Zr2ON2 [Cm]
functional: DFT (r2SCAN)
energy above hull (E_hull): 71 meV/atom
cohesive energy Ec: 7.09 eV atom⁻¹
mass density: 6.20 g/cm3